Simulation summary

Calculations on glassy As2Se3 with r2SCAN on r2SCAN+rVV10 cells (remark: a learned potential made the glass) yield a static dielectric constant of 10.57 and an electronic dielectric constant of 7.47.
With r2SCAN on HSE06 geometries, we obtain for N on O's site next to interstitial Cu in α-quartz SiO2 (P3221) (charge +2, spin 1, about C1 symmetry, nucleus: O with 2 Si at 1.68 Å and 1 Cu at 1.91 Å, 3.75 Å from the atom with the most spin) an eQV_zz/h at the ¹⁷O nucleus of 4.99 MHz and a net unpaired spin inside the atomic Voronoi polyhedron of 0.042 electrons.
With scalar-relativistic r2SCAN, we obtain for an isolated neutral Be–P atom pair (lowest electronic state found, head-on collision, vs. center-of-mass energy) (remark: not checked against measurements) a minimum interatomic separation R_min in a collision at 1000 eV of 0.2496 Å and a minimum interatomic separation R_min in a collision at 3000 eV of 0.1324 Å.
With B2GP-PLYP-D3(BJ)//ωB97X-D3(BJ), we obtain for the gas-phase ion-pair formation e⁻ + Ni(NH2)2 → Ni(NH2)⁺ + NH2⁻ + e⁻ (remark: not checked against measurements) a thermodynamic threshold (T = 0 K) of 9.80 eV.
Calculations on an O substitutional complexed with a Ge substitutional in cubic diamond (carbon) (most stable geometry for each charge state) with DD-r2SCAN yield a lowest of the three principal elastic dipole components, charge -1, Fermi level pinned to the VBM (positive = lattice dilation) of 6.2 eV, an elastic dipole tensor, middle principal component, q = -1, E_F at VBM, positive if the defect expands the lattice of 49.3 eV and a P_1 in the -1 charge state for E_F = E_v (elastic dipole principal values ordered P_1 ≥ P_2 ≥ P_3, positive for dilatation of the crystal) of 68.2 eV.
With r2SCAN+rVV10, we obtain for an unsupported 12-cation-layer (001) slab cleaved from ferroelectric o-ZrO2 (Pca21) (polar axis: c, adsorbates: none, face labels: as-cut polarization) (remark: not checked against measurements; the film left that phase as it relaxed, and what it became depends on the search) an effective coordination number (ECN) in cation layer 7, counting from the positively polarised face of 6.7, an effective coordination number (ECN) in cation layer 8, counting from the positively polarised face of 6.7, an effective coordination number (ECN) in cation layer 9, counting from the positively polarised face of 6.8, an effective coordination number (ECN) in cation layer 10, counting from the positively polarised face of 6.8, an effective coordination number (ECN) in cation layer 11, counting from the positively polarised face of 6.7 and an effective coordination number (ECN) in cation layer 12, counting from the positively polarised face of 5.3.
With RPBE, we obtain for the D513 Ni2Al3(11-20) / 7.4 O atoms per nm² / D513 Ni2Al3(11-20) junction (lower layer first, close-packed rows parallel) (remark: the same calculation in r2SCAN missed its lab check; an idealized interface; a lower structure may exist) a W_sep at the weakest cut of 2.22 J m-2.
With r2SCAN, we obtain for an O vacancy defect complexed with a S dopant on an O site in baddeleyite-type hafnia (0 charge state, on the oxygen site with 3 hafnium neighbors between 2.04 and 2.14 Å) a Hf Bader charge (one atom, 3.0 Å from the defect center) of 2.55 e, an O Bader charge (one atom, 3.3 Å from the defect center) of -1.36 e, an O Bader charge (one atom, 3.4 Å from the defect center) of -1.29 e, an avg. Bader charge (3 O sites, 3.5 Å from defect center) of -1.34 e, a Hf Bader charge (one atom, 3.7 Å from the defect center) of 2.59 e and an avg. Bader charge (2 O sites, 3.8 Å from defect center) of -1.33 e.